Relaxed structures from a DFT study of the gas-phase protolysis TaBr5 + HN(CH3)2 → Ta(N(CH3)2)Br4 + HBr

They can include metastable forms and fragments. Learned potentials proposed many of the starting structures.

The reactants' complex (5 Br, 2 C, 7 H, 1 N and 1 Ta atoms, singlet), relaxed in ωB97X-D3(BJ):
16
pbc="F F F"
Ta 1.363 -0.858 0.862
Br 1.729 1.321 2.019
Br 0.618 -2.764 -0.515
Br -0.354 -1.436 2.575
Br 3.172 -1.999 1.979
Br 2.68 -0.045 -1.06
C -1.64 -0.401 -0.51
H -1.372 -0.844 -1.477
H -1.896 -1.203 0.191
H -2.505 0.268 -0.643
N -0.482 0.367 0.005
H -0.77 0.772 0.893
C -0.191 1.497 -0.907
H -1.091 2.121 -1.032
H 0.114 1.1 -1.882
H 0.625 2.104 -0.498
